Computed values

ordered ZnSn$_{0.5}$Si$_{0.5}$N$_2$ (Pc, monoclinic) by hybrid DFT (HSE06) -> calculated least direct gap 2.97 eV, calculated band gap with spin-orbit coupling 2.88 eV